Simulation summary

At the DD-PBE0 on HSE06 geometries level, As-site Si complexed with a vacant Ga site in zinc-blende GaAs in F$\bar{4}$3m, no. 216 (q = -1, S = 1/2, approximate Cs symmetry) (remark: this charge is never the stable one) shows an integrated spin density summed over all As sites of 0.83 electrons, an integrated spin density summed over all Ga sites of 0.17 electrons and an integrated spin density summed over all Si sites of 0.00 electrons.